[HSE] orthorhombic Ba2RuO3 (Immm): theoretical bandgap energy = 1.64 eV
[DD-r2SCANH] Sm4CdZnPd2O12 (P-1) (remark: 4f levels left out): theoretical bandgap energy = 2.89 eV
[r2SCANh] monoclinic CuZn22GaMo8N32 (Cm): theoretical bandgap energy = 2.31 eV
[HSE] ZrMo2O8 (P-31c): theoretical bandgap energy = 4.49 eV
[r2SCAN0] orthorhombic BaVO3Br (Pnma): theoretical bandgap energy = 4.69 eV
[HSE] orthorhombic CdCoS2 (Pna21): theoretical bandgap energy = 3.06 eV
[r2SCAN+U] monoclinic YNiF5 (C2/c): theoretical bandgap energy = 5.27 eV
[r2SCANh] triclinic Sr16W7PoO40 (P1): theoretical bandgap energy = 3.64 eV